Computed values

trigonal La$_{3}$P$_{2}$Rh$_{9}$ (P$\bar{3}$m1, trigonal), neutral La monovacancy (V$_{\mathrm{La}}$) (site 2 of 2), relative to the pure elements, supercell of 28 atoms
functional: vdW-DF-cx
remark: doubtful: it includes the strain energy of another functional's geometry
defect formation energy: 6.47 eV